{"formula": "α-cristobalite SiO2(101) surface with 4.9 single silanol groups per nm²", "case": "band of the O-H stretch of hydrogen-bonded OH bonded to Si (one mode per cell) at the reacting site before the step Hf-O-H* + Hf(NMe2)4 → Hf-O-Hf(NMe2)3* + HNMe2 (earlier: HfCl4 binds at O-H and loses Cl as HCl, then H2O replaces the grafted group's Cl with OH, releasing HCl (three times)), cell area 1.6 nm²", "xc": "rev-vdW-DF2", "remark": "such values missed their lab check in r2SCAN+rVV10", "wave number (harmonic) [cm-1]": 3229}